* rhombohedral ZnPtO₃ (R-3), n-type conduction: HSE06 with spin–orbit coupling Seebeck coefficient α for a doping density of 1e+18/cm³ at room temperature -672 uV/K, Seebeck coefficient α for a doping density of 1e+19/cm³ at room temperature -473 uV/K, Seebeck coefficient α for a doping density of 1e+20/cm³ at room temperature -277 uV/K, Seebeck coefficient α for a doping density of 1e+21/cm³ at room temperature -98 uV/K
* SrAl2S4 (Cccm), holes: r2SCAN with spin–orbit coupling Seebeck coefficient α for a doping density of 1e+18/cm³ at 600 K 727 uV/K, Seebeck coefficient α for a doping density of 1e+19/cm³ at 600 K 528 uV/K, Seebeck coefficient α for a doping density of 1e+20/cm³ at 600 K 331 uV/K, Seebeck coefficient α for a doping density of 1e+21/cm³ at 600 K 143 uV/K